Crystal	Case	Functional	Remark	Areal density of Al(film)–Pt(electrode) contacts [per nm²]	Length of the shortest contact between aluminum in the film and platinum in the electrode [angstrom]	Average contact length d_avg from aluminum in the film to platinum in the electrode [angstrom]	Areal density of Sc(film)–Pt(electrode) contacts [per nm²]	Length of the shortest contact between scandium in the film and platinum in the electrode [angstrom]	Average contact length d_avg from scandium in the film to platinum in the electrode [angstrom]
wurtzite-phase Al₀.₆₇Sc₀.₃₃N(0001) layer between two platinum (111) contacts held at the same potential	8 cation planes thick, ordered alloy with zigzag chains of the rarer cation, fcc Pt strained to fit the film, abrupt single-domain model, with 1/3 N removed for each outermost cation at its top interface, polarized away from the top interface, at the interface that the polarization points toward	r2SCAN+rVV10	not checked against measurements	10.9	2.52	2.71	14.5	2.70	3.13